Crystal, Symmetry, System, Method, Remark, Result
PdNi3Si8, Cmmm, -, PET-OMat-S (machine-learned potential), without LO-TO splitting, highest Γ-point phonon frequency 361 cm⁻¹
GeSiN2O, P21, ε_biax = +0.75% in the (010) plane, DFT-PBEsol, -, cell length a 5.412 Å; lattice constant b 4.979 Å; c-axis lattice parameter 5.429 Å; density ρ 3.679 g cm⁻³; nearest-neighbor distance averaged over all atoms 1.701 Å; shortest bond length from Si to its first coordination sphere 1.637 Å
InTe, P63/mmc, "ε = +1.5% along [11-20], all other strain components zero", PBE+D3(BJ), -, energy difference ΔE with respect to the unstrained lattice 1.227 meV atom⁻¹; uniaxial stress (tension positive) 0.731 GPa
AlGaBSb3, C2221, -, DFT-PBE, -, ΔEf 0.09 eV per atom
Ti3HfO8, P2, uniaxial [001] strain of +1%, DFT-PBEsol, -, cell length a 4.617 Å; lattice constant b 5.542 Å; c-axis lattice parameter 5.010 Å; density ρ 5.831 g cm⁻³; nearest-neighbor distance averaged over all atoms 1.894 Å; shortest bond length from O to its first coordination sphere 1.862 Å
SnPbRb2IBr5, Pmmm, -, DFT-PBEsol, -, cell length a 5.794 Å; lattice constant b 6.054 Å; c-axis lattice parameter 11.58 Å; density ρ 4.182 g cm⁻³; nearest-neighbor distance averaged over all atoms 3.125 Å
InZnNiSb, P3m1, "ε_biax = +1.5% in the (0001) plane, all other strains zero", WC, -, density of states within about 0.2 eV of the Fermi energy 0.410 states/eV per atom; average Fermi velocity 7.442 10⁵ m/s
marcasite-type RuAs2, Pnnm, -0.75% uniaxial strain along [010], DFT-PBEsol, -, distance from Ru to its farthest first-shell neighbor 2.467 Å; mean ε_trans 0.146 %
Ga2Fe, P4/mmm, lattice parameters set to FeSi2 values, MACE-MPA-0 (machine-learned potential), without LO-TO splitting, highest Γ-point phonon frequency 336 cm⁻¹
AlIn5P2Sb4, P3m1, -, PET-OMAD-S (machine-learned potential), -, B0 48 GPa
Zn4Pb4S7Se, Cm, -, HSE06@PBE, -, calculated minimum vertical band gap 2.659 eV
NiPdSi2, P4mm, -, RPBE, -, density of states within about 0.2 eV of the Fermi energy 0.309 states/eV per atom; average Fermi velocity 6.045 10⁵ m/s